- CdAt2 in I-42d, #122: HISS elastic constant C13 5.82 GPa, elastic constant C33 12.06 GPa, elastic constant C44 6.58 GPa, Poisson's ratio (Hill average) 0.225, longitudinal speed of sound in a polycrystal 1.301 km/s, transverse speed of sound in a polycrystal 0.775 km/s